{"compound": "CaAu2AgZn2", "space_group": "P-3m1", "system": "(11-20) surface, 8.9 Å film", "method": "r2SCAN+SOC", "remark": "doubtful", "density of electronic states g(E) within roughly 0.2 eV on either side of the Fermi level [states/eV per atom]": 0.406}
{"compound": "W₂S₂SeTe", "space_group": "Cm", "system": "two-dimensional crystal, 1 layer thick", "method": "LDA", "remark": "doubtful: it includes the strain energy of another functional's geometry", "enthalpy of formation [eV per atom]": -0.65}
{"compound": "(010)-oriented MgCdTe₂ surface", "space_group": "Cm", "system": "film thickness 9.2 Å", "method": "GGA-PBEsol", "electron affinity χ [eV]": 3.64}
{"compound": "Ag₂IrF₆", "space_group": "P-31m", "system": "neutral F vacancy, 27-atom cell, chemical potentials of the pure elements", "method": "r²SCAN", "formation enthalpy [eV]": 3.73}
{"compound": "MgZrRh", "space_group": "Pnma", "method": "GGA-PBEsol", "remark": "without LO-TO splitting", "top zone-centre optical mode [cm⁻¹]": 365}
{"compound": "Cs₃MnH₅", "space_group": "I4/mcm", "system": "K-for-Cs substitution (8-fold site), 1/12 substitution", "method": "r2SCAN+rVV10", "substitutional energy [eV]": 0.17}
{"compound": "CrVO4-type thallium(III) phosphate", "system": "Sn-for-Tl substitution, 1/6 substitution", "method": "r2SCAN+D3(BJ)-ATM+SOC", "remark": "doubtful: it includes the strain energy of another functional's geometry", "substitutional energy [eV]": -2.11}
{"compound": "sodium manganese silicate", "space_group": "Pc", "system": "Li-for-Na substitution (site 1 of 2), 1/8 substitution", "method": "r2SCAN+rVV10", "substitutional energy [eV]": -0.31}